First-principles data

We ran r2SCAN on HgV2O6 in C2/m and found that its electron DOS mass is 10.77 m₀, its lightest principal electron mass is 3.81 m₀, its heaviest principal electron mass is 28.61 m₀, its CB to CB+1 separation ΔE at the CBM k-point is 0.13 eV, its DOS effective mass md* for holes is 6.51 m₀ and its hole effective mass in the lightest direction is 2.60 m₀.

When NaMnAs (sodium manganese arsenide) in P4/nmm is calculated with r²SCAN+rVV10, the electron DOS mass is 2.70 m₀, the lightest principal electron mass is 1.28 m₀, the heaviest principal electron mass is 1.60 m₀, the CB to CB+1 separation ΔE at the CBM k-point is 0.00 eV, the DOS effective mass md* for holes is 2.52 m₀ and the hole effective mass in the lightest direction is 0.45 m₀.

We ran r2SCAN on Al4CO4 (aluminium tetraoxycarbide) in I-4 and found that its electron DOS mass is 0.37 m₀, its lightest principal electron mass is 0.37 m₀, its heaviest principal electron mass is 0.38 m₀, its CB to CB+1 separation ΔE at the CBM k-point is 2.38 eV, its DOS effective mass md* for holes is 9.36 m₀ and its hole effective mass in the lightest direction is 3.67 m₀.

When AgGaTeSe in Pna21 is calculated with r²SCAN+rVV10, the electron DOS mass is 0.10 m₀, the lightest principal electron mass is 0.09 m₀, the heaviest principal electron mass is 0.12 m₀, the CB to CB+1 separation ΔE at the CBM k-point is 0.77 eV, the DOS effective mass md* for holes is 0.63 m₀ and the hole effective mass in the lightest direction is 0.21 m₀.

When BaPb2P2 (barium lead phosphide) in P63/mmc is calculated with r²SCAN+rVV10, the electron DOS mass is 0.13 m₀, the lightest principal electron mass is 0.12 m₀, the heaviest principal electron mass is 0.20 m₀, the CB to CB+1 separation ΔE at the CBM k-point is 0.33 eV, the DOS effective mass md* for holes is 0.23 m₀ and the hole effective mass in the lightest direction is 0.14 m₀.

When Cs2GaSbCl6 in Fm-3m is calculated with r²SCAN+rVV10, the electron DOS mass is 0.98 m₀, the lightest principal electron mass is 0.35 m₀, the heaviest principal electron mass is 0.35 m₀, the CB to CB+1 separation ΔE at the CBM k-point is 0.00 eV, the DOS effective mass md* for holes is 0.06 m₀ and the hole effective mass in the lightest direction is 0.07 m₀.

When GaSi3P in Pmn21 is calculated with r2SCAN, the electron DOS mass is 1.05 m₀, the lightest principal electron mass is 0.29 m₀, the heaviest principal electron mass is 0.58 m₀, the CB to CB+1 separation ΔE at the CBM k-point is 0.04 eV, the DOS effective mass md* for holes is 1.13 m₀ and the hole effective mass in the lightest direction is 0.39 m₀.

We ran r2SCAN on CaPbS2 in P4/mmm and found that its electron DOS mass is 0.35 m₀, its lightest principal electron mass is 0.13 m₀, its heaviest principal electron mass is 0.69 m₀, its CB to CB+1 separation ΔE at the CBM k-point is 0.44 eV, its DOS effective mass md* for holes is 0.21 m₀ and its hole effective mass in the lightest direction is 0.13 m₀.

We ran r2SCAN on BiIrTe in Pca21 and found that its electron DOS mass is 1.83 m₀, its smallest principal electron effective mass from r2SCAN is 0.87 m₀, its r2SCAN electron effective mass along the heaviest direction is 1.15 m₀, its CB to CB+1 separation ΔE at the CBM k-point is 0.26 eV, its DOS effective mass md* for holes is 1.39 m₀ and its hole effective mass in the lightest direction is 0.23 m₀.

When Ag3TeI in Pmm2 is calculated with r²SCAN+rVV10, the electron DOS mass is 0.11 m₀, the lightest principal electron mass is 0.10 m₀, the heaviest principal electron mass is 0.14 m₀, the CB to CB+1 separation ΔE at the CBM k-point is 1.98 eV, the DOS effective mass md* for holes is 3.08 m₀ and the hole effective mass in the lightest direction is 0.22 m₀.

When BaSiN2 in Cmce is calculated with r2SCAN, the electron DOS mass is 2.48 m₀, the lightest principal electron mass is 0.80 m₀, the heaviest principal electron mass is 1.15 m₀, the CB to CB+1 separation ΔE at the CBM k-point is 0.36 eV, the DOS effective mass md* for holes is 1.27 m₀ and the hole effective mass in the lightest direction is 0.67 m₀.

When WMoSe2S2 in P-6m2 is calculated with r²SCAN+D4, the electron DOS mass is 1.94 m₀, the smallest vertical gap to the next band up among states near the conduction band edge is 1.32 eV, the lightest principal electron mass is 0.42 m₀, the CB to CB+1 separation ΔE at the CBM k-point is 1.35 eV, the DOS effective mass md* for holes is 1.00 m₀ and the smallest separation ΔE_min to the next band for near-edge hole states is 0.44 eV.

We ran r²SCAN+rVV10 on Cd2P2Se6 (cadmium phosphorus triselenide) in R-3 and found that its electron DOS mass is 0.28 m₀, its lightest principal electron mass is 0.16 m₀, its heaviest principal electron mass is 0.90 m₀, its CB to CB+1 separation ΔE at the CBM k-point is 0.90 eV, its DOS effective mass md* for holes is 3.87 m₀ and its hole effective mass in the lightest direction is 0.62 m₀.

We ran r²SCAN+rVV10 on Cd7Se6Cl2 in P-4m2 and found that its electron DOS mass is 0.14 m₀, its lightest principal electron mass is 0.13 m₀, its heaviest principal electron mass is 0.17 m₀, its CB to CB+1 separation ΔE at the CBM k-point is 1.08 eV, its DOS effective mass md* for holes is 2.35 m₀ and its hole effective mass in the lightest direction is 0.66 m₀.

When CaSb2S4 in R-3m is calculated with r²SCAN+rVV10, the electron DOS mass is 0.80 m₀, the lightest principal electron mass is 0.22 m₀, the CB to CB+1 separation ΔE at the CBM k-point is 0.35 eV, the DOS effective mass md* for holes is 1.48 m₀, the hole effective mass in the lightest direction is 1.14 m₀ and the maximum eigenvalue of the hole effective-mass tensor is 1.36 m₀.

When BaO in F-43m is calculated with r2SCAN, the electron DOS mass is 0.42 m₀, the lightest principal electron mass is 0.42 m₀, the heaviest principal electron mass is 0.42 m₀, the CB to CB+1 separation ΔE at the CBM k-point is 4.78 eV, the DOS effective mass md* for holes is 8.33 m₀ and the hole effective mass in the lightest direction is 2.37 m₀. Experiment gives BaO (phase not stated) an electron mass of 0.59 m_e (600 K, Hall mobility).

When BiI2Cl in Immm is calculated with r²SCAN+D4, the electron DOS mass is 1.32 m₀, the smallest vertical gap to the next band up among states near the conduction band edge is 1.68 eV, the lightest principal electron mass is 0.09 m₀, the heaviest principal electron mass is 42.51 m₀, the CB to CB+1 separation ΔE at the CBM k-point is 1.90 eV and the DOS effective mass md* for holes is 3.13 m₀.

We ran r2SCAN on scheelite-type hafnium(IV) silicate in I41/a and found that its electron DOS mass is 16.27 m₀, its lightest principal electron mass is 4.06 m₀, its heaviest principal electron mass is 14.56 m₀, its CB to CB+1 separation ΔE at the CBM k-point is 0.24 eV, its DOS effective mass md* for holes is 6.02 m₀ and its hole effective mass in the lightest direction is 1.67 m₀.

We ran r²SCAN+rVV10 on InGaS3 (indium gallium sulfide) in P3m1 and found that its electron DOS mass is 0.22 m₀, its lightest principal electron mass is 0.18 m₀, its heaviest principal electron mass is 0.34 m₀, its CB to CB+1 separation ΔE at the CBM k-point is 2.11 eV, its DOS effective mass md* for holes is 7.39 m₀ and its hole effective mass in the lightest direction is 1.35 m₀.

We ran r2SCAN on KCd4P3 (potassium cadmium phosphide) in R-3m and found that its electron DOS mass is 0.10 m₀, its lightest principal electron mass is 0.07 m₀, its heaviest principal electron mass is 0.33 m₀, its CB to CB+1 separation ΔE at the CBM k-point is 0.78 eV, its DOS effective mass md* for holes is 0.96 m₀ and its hole effective mass in the lightest direction is 0.35 m₀.

When Sr2ZnO2Cl2 in I4/mmm is calculated with r²SCAN+rVV10, the electron DOS mass is 0.45 m₀, the lightest principal electron mass is 0.34 m₀, the heaviest principal electron mass is 0.96 m₀, the CB to CB+1 separation ΔE at the CBM k-point is 1.23 eV, the DOS effective mass md* for holes is 1.96 m₀ and the hole effective mass in the lightest direction is 0.49 m₀.

When CdAsP in I212121 is calculated with r2SCAN, the electron DOS mass is 0.38 m₀, the lightest principal electron mass is 0.12 m₀, the heaviest principal electron mass is 0.96 m₀, the CB to CB+1 separation ΔE at the CBM k-point is 2.26 eV, the DOS effective mass md* for holes is 1.04 m₀ and the hole effective mass in the lightest direction is 0.38 m₀.

We ran r2SCAN on LiGaO2 (lithium metagallate) in I-42d and found that its electron DOS mass is 0.414 m₀, its lightest principal electron mass is 0.394 m₀, its heaviest principal electron mass is 0.435 m₀, its CB to CB+1 separation ΔE at the CBM k-point is 3.10 eV, its DOS effective mass md* for holes is 6.629 m₀ and its hole effective mass in the lightest direction is 2.051 m₀.

When Cr2S2ICl in Pmm2 is calculated with r²SCAN+rVV10, the electron DOS mass is 3.20 m₀, the lightest principal electron mass is 0.22 m₀, the heaviest principal electron mass is 48.03 m₀, the CB to CB+1 separation ΔE at the CBM k-point is 0.03 eV, the DOS effective mass md* for holes is 1.65 m₀ and the hole effective mass in the lightest direction is 0.70 m₀.

We ran r2SCAN on BaMn2As2 (barium manganese arsenide) in I4/mmm and found that its electron DOS mass is 0.64 m₀, its lightest principal electron mass is 0.29 m₀, its heaviest principal electron mass is 0.97 m₀, its CB to CB+1 separation ΔE at the CBM k-point is 0.45 eV, its DOS effective mass md* for holes is 1.69 m₀ and its hole effective mass in the lightest direction is 0.48 m₀.

We ran r²SCAN+rVV10 on AgFe2GaTe4 in I-42m and found that its electron DOS mass is 0.95 m₀, its lightest principal electron mass is 1.05 m₀, its heaviest principal electron mass is 1.31 m₀, its CB to CB+1 separation ΔE at the CBM k-point is 0.21 eV, its DOS effective mass md* for holes is 1.06 m₀ and its hole effective mass in the lightest direction is 0.62 m₀.

We ran r²SCAN+D4 on BiI3 (bismuth(III) iodide) in C2/m and found that its electron DOS mass is 1.15 m₀, its smallest vertical gap to the next band up among states near the conduction band edge is 0.07 eV, its lightest principal electron mass is 0.23 m₀, its heaviest principal electron mass is 2.44 m₀, its CB to CB+1 separation ΔE at the CBM k-point is 0.31 eV and its DOS effective mass md* for holes is 3.36 m₀.

We ran r²SCAN+rVV10 on ZrTe2I2 in C2/m and found that its electron DOS mass is 1.04 m₀, its lightest principal electron mass is 0.22 m₀, its heaviest principal electron mass is 2.24 m₀, its CB to CB+1 separation ΔE at the CBM k-point is 0.47 eV, its DOS effective mass md* for holes is 2.92 m₀ and its hole effective mass in the lightest direction is 0.72 m₀.

We ran r²SCAN+rVV10 on MgAl2Te2S2 in R-3m and found that its electron DOS mass is 1.70 m₀, its lightest principal electron mass is 0.27 m₀, its heaviest principal electron mass is 1.75 m₀, its CB to CB+1 separation ΔE at the CBM k-point is 0.20 eV, its DOS effective mass md* for holes is 1.72 m₀ and its hole effective mass in the lightest direction is 0.64 m₀.

When MgZnC (magnesium zinc carbide) in F-43m is calculated with r2SCAN, the electron DOS mass is 0.107 m₀, the lightest principal electron mass is 0.114 m₀, the heaviest principal electron mass is 0.114 m₀, the CB to CB+1 separation ΔE at the CBM k-point is 4.92 eV, the DOS effective mass md* for holes is 2.082 m₀ and the hole effective mass in the lightest direction is 0.56 m₀.

We ran r²SCAN+rVV10 on α-Hg3S2Cl2 and found that its electron DOS mass is 0.36 m₀, its lightest principal electron mass is 0.37 m₀, its heaviest principal electron mass is 0.37 m₀, its CB to CB+1 separation ΔE at the CBM k-point is 0.85 eV, its DOS effective mass md* for holes is 9.06 m₀ and its hole effective mass in the lightest direction is 2.38 m₀.

We ran r2SCAN on Tl2PtAs2S6 in P-3 and found that its electron DOS mass is 2.98 m₀, its lightest principal electron mass is 0.66 m₀, its heaviest principal electron mass is 1.00 m₀, its CB to CB+1 separation ΔE at the CBM k-point is 0.95 eV, its DOS effective mass md* for holes is 2.28 m₀ and its hole effective mass in the lightest direction is 1.79 m₀.